Computed values

Within TPSS, Ba2SiS4 (barium orthothiosilicate) (#40) is found to have an average electron effective mass of 0.94 m_e.